First-principles data

Compound  Symmetry  Functional  Density of electronic states g(E) within roughly 0.2 eV on either side of the Fermi level [states/eV per atom]
MgCuSb  P6_3/mmc  r2SCAN+rVV10  0.114